r2SCAN predicts that FePd2Pt (space group P4/mmm) has a spectral width of the indefinite-permittivity range of 0.00 eV and an interband ε2 averaged over 800–2500 nm of 42.
r2SCAN gives Mo4Co3 (space group P6/mmm) a spectral width of the indefinite-permittivity range of 0.00 eV and an interband ε2 averaged over 800–2500 nm of 81.
r2SCAN predicts that Ca2MgCu4Si3 (space group P-4m2) has a spectral width of the indefinite-permittivity range of 0.00 eV and an interband ε2 averaged over 800–2500 nm of 27.
r2SCAN predicts that YFe3Ga2 (space group P6/mmm) has a spectral width of the indefinite-permittivity range of 0.00 eV and an interband ε2 averaged over 800–2500 nm of 34.
r2SCAN gives LaPd2Si2 (space group P4/nmm) a spectral width of the indefinite-permittivity range of 0.00 eV and an interband ε2 averaged over 800–2500 nm of 31.
r2SCAN+rVV10 gives Y6CTe5 (space group C2/m) a spectral width of the indefinite-permittivity range of 0.00 eV and an interband ε2 averaged over 800–2500 nm of 8.1.
r2SCAN predicts that Sr3YZn4 (space group P4/mmm) has a spectral width of the indefinite-permittivity range of 0.00 eV and an interband ε2 averaged over 800–2500 nm of 36.
r2SCAN gives SrAu3Sn3 (space group Pmmn) a spectral width of the indefinite-permittivity range of 0.00 eV and an interband ε2 averaged over 800–2500 nm of 50.
r2SCAN gives Mg2AgAu2 (space group P4/mbm) a spectral width of the indefinite-permittivity range of 0.00 eV and an interband ε2 averaged over 800–2500 nm of 42.
r2SCAN gives La2RhPt4Ga3 (space group P-4m2) a spectral width of the indefinite-permittivity range of 0.00 eV and an interband ε2 averaged over 800–2500 nm of 40.
r2SCAN gives Sr2ZrIrO6 (space group I4/m) a spectral width of the indefinite-permittivity range of 0.00 eV and an interband ε2 averaged over 800–2500 nm of 0.19.
r2SCAN gives Nb2VW2Mo4 (space group C2/m) a spectral width of the indefinite-permittivity range of 0.00 eV and an interband ε2 averaged over 800–2500 nm of 39.
r2SCAN predicts that Ag3GaAl2 (space group Pmmn) has a spectral width of the indefinite-permittivity range of 0.00 eV and an interband ε2 averaged over 800–2500 nm of 55.
r2SCAN gives Sc2MgAu3 (space group P-3m1) a spectral width of the indefinite-permittivity range of 0.00 eV and an interband ε2 averaged over 800–2500 nm of 29.
r2SCAN gives YIrAl (space group Pnma) a spectral width of the indefinite-permittivity range of 0.00 eV and an interband ε2 averaged over 800–2500 nm of 38.
r2SCAN gives Sc2MgZrRh4 (space group R-3m) a spectral width of the indefinite-permittivity range of 0.00 eV and an interband ε2 averaged over 800–2500 nm of 42.
r2SCAN predicts that BaPdAl9 (space group P63/mmc) has a spectral width of the indefinite-permittivity range of 0.00 eV and an interband ε2 averaged over 800–2500 nm of 60.
r2SCAN predicts that Mg3CuAl3Si2 (space group P-62m) has a spectral width of the indefinite-permittivity range of 0.00 eV and an interband ε2 averaged over 800–2500 nm of 26.
r2SCAN predicts that La2Ir3GaGe4 (space group P-4m2) has a spectral width of the indefinite-permittivity range of 0.00 eV and an interband ε2 averaged over 800–2500 nm of 34.
r2SCAN gives Mg5Ag6Au (space group Immm) a spectral width of the indefinite-permittivity range of 0.00 eV and an interband ε2 averaged over 800–2500 nm of 26.
r2SCAN gives CaZnAl2 (space group Cmcm) a spectral width of the indefinite-permittivity range of 0.00 eV and an interband ε2 averaged over 800–2500 nm of 34.
r2SCAN gives YCo2P2 (space group P-3m1) a spectral width of the indefinite-permittivity range of 0.00 eV and an interband ε2 averaged over 800–2500 nm of 20.
r2SCAN predicts that Pd3Pt4Zn2 (space group C2/m) has a spectral width of the indefinite-permittivity range of 0.00 eV and an interband ε2 averaged over 800–2500 nm of 51.
r2SCAN predicts that La3Pd7B2 (space group R-3m) has a spectral width of the indefinite-permittivity range of 0.00 eV and an interband ε2 averaged over 800–2500 nm of 34.
r2SCAN+rVV10 predicts that Cs3Ag2BaBr9 (space group P-3m1) has a spectral width of the indefinite-permittivity range of 0.00 eV and an interband ε2 averaged over 800–2500 nm of 6.1.
r2SCAN gives V6FeRh (space group Cmmm) a spectral width of the indefinite-permittivity range of 0.00 eV and an interband ε2 averaged over 800–2500 nm of 63.
r2SCAN predicts that Ca3La2Ru2 (space group C2/m) has a spectral width of the indefinite-permittivity range of 0.00 eV and an interband ε2 averaged over 800–2500 nm of 27.
r2SCAN predicts that Zr4PN2S (space group P-6m2) has a spectral width of the indefinite-permittivity range of 0.00 eV and an interband ε2 averaged over 800–2500 nm of 22.
r2SCAN gives Y2NiIn3 (space group Pmm2) a spectral width of the indefinite-permittivity range of 0.00 eV and an interband ε2 averaged over 800–2500 nm of 27.
r2SCAN predicts that SrAu2Sn3 (space group C2/m) has a spectral width of the indefinite-permittivity range of 0.00 eV and an interband ε2 averaged over 800–2500 nm of 37.
r2SCAN predicts that CaLaRhAu (space group Amm2) has a spectral width of the indefinite-permittivity range of 0.00 eV and an interband ε2 averaged over 800–2500 nm of 26.
r2SCAN gives Ca2Pt3AgGe4 (space group P-4m2) a spectral width of the indefinite-permittivity range of 0.00 eV and an interband ε2 averaged over 800–2500 nm of 40.